Simulation summary

Task: estimate the PBEsol+D3(BJ) result for AuCsS (Cmcm, no. 63).
Answer: volume per atom 29.7 Å^3/atom

Q: What does optB86b-vdW give for ordered InP$_{0.25}$Sb$_{0.75}$ (R3m, no. 160) (ε$_{biax}$ = -3% in the (0001) plane)?
A: The calculated band-gap energy is 0.00 eV.

Q: What does hybrid DFT (HSE06) give for Ta8Co3Si (P422)?
A: The longitudinal wave speed c$_{L}$ in a polycrystal is 4.950 km/s, the transverse elastic wave velocity in the polycrystal is 2.511 km/s and the elastic Debye temperature θ$_{D}$ is 336.1 K.

Q: What does DFT (PBEsol) give for ZnAu$_{2}$Pt (P4/mmm, no. 123)?
A: The electrical resistivity at 300 K is 9.9 uOhm cm.